Nb4GaC2 in R-3m, +1% [11-20] uniaxial strain
functional: hybrid DFT (HSE06)
DOS within ~0.2 eV of EF: 0.345 states/eV per atom

HfTa2NbC3 in R3m
functional: SevenNet-l3i5 (machine-learned potential)
bulk modulus K: 239 GPa